Simulation summary

Calculations on Nb2Bi2O [I4/mmm] with r²SCAN+rVV10 yield a calculated band gap of 0.00 eV.
With r²SCAN+rVV10, against HSE06's band edges, we obtain for the H interstitial in Cu$_2$ZnSiTe$_4$ [Pmn2$_1$] a defect's donor level, below the conduction-band bottom of 1.03 eV, a defect's acceptor level, above the valence-band top of 0.14 eV, a defect's deepest level, from the nearer band edge of 0.14 eV and a formation energy of interstitial H⁺ at the valence-band top of 1.64 eV.
Calculations on Rh$_7$CuGe$_8$ [Pm] with r2SCAN meta-GGA yield a formation energy of -0.49 eV per atom.
Calculations on Sc$_4$Zr$_5$W$_2$C$_8$ [C2/m] with r2SCAN meta-GGA yield a density of 6.20 g/cm³, an energy above competing phases of 104 meV/atom, a cohesive energy of 7.06 eV/atom and a states at Fermi level of 0.33 per eV per atom.
With r2SCAN meta-GGA, we obtain for MgAlGe [Pnma] a magnetic moment of 0.00 μB per atom.
Calculations on BaSr$_8$CaSi$_4$Se$_8$ [Pmn2$_1$] with r2SCAN meta-GGA yield a shear modulus of 25 GPa and a Young's modulus of 63 GPa.
With r2SCAN meta-GGA, we obtain for Lu$_3$C$_2$(20$\bar{1}$) surface [C2/m] a surface energy of 1.14 J/m².
With rev-vdW-DF2, we obtain for Tl$_2$SrS$_2$ [R$\bar{3}$m] a formation energy of -1.14 eV per atom.
Calculations on Rb$_3$P$_7$ (trirubidium heptaphosphide) [P$\bar{3}$] with r²SCAN+rVV10 yield a volume of 32.7 Å³ per atom.
Calculations on Hg$_2$ZnBeS$_4$ [I$\bar{4}$] with DD-r²SCANH with spin-orbit coupling yield a calculated band gap of 2.31 eV.
Calculations on Y$_3$Ru$_4$Si$_4$ [I4/mmm] with r2SCAN meta-GGA yield a bulk modulus of 127 GPa.
With r2SCAN meta-GGA, we obtain for InGaTeO$_6$(03$\bar{3}$2) surface [P321] a surface energy of 1.44 J/m².